First-principles data

B2 ruthenium monoaluminide [Pm-3m] | PET-MAD-S 1.6 (machine-learned potential) (remark: without LO-TO splitting) | highest phonon wavenumber at q = 0 (without LO–TO splitting): 320 1/cm
tetragonal TaPt [P4/mmm] | DFT-LDA (remark: without LO-TO splitting) | highest phonon wavenumber at q = 0 (without LO–TO splitting): 173 1/cm